| Formula | Case | Theory | Remark | Lowest-energy charge state with the Fermi level at the In$_{0.5}$Ga$_{0.5}$As valence band edge [e] | Stable charge state for the Fermi level at the In$_{0.5}$Ga$_{0.5}$As conduction band minimum [e] |
|---|---|---|---|---|---|
| dangling bond on an As atom bonded to one Al, one Ga and one In, near the interface of Al$_2$O$_3$ with As-terminated In$_{0.5}$Ga$_{0.5}$As(001) | interface 2: In$_{0.5}$Ga$_{0.5}$As(001)/Al$_2$O$_3$, lower In$_{0.5}$Ga$_{0.5}$As face, As termination, 0.8 Å into In$_{0.5}$Ga$_{0.5}$As | r2SCAN | one site in one model; shallow levels aren't counted; the defect moves or rebonds away from this site | 1 | -1 |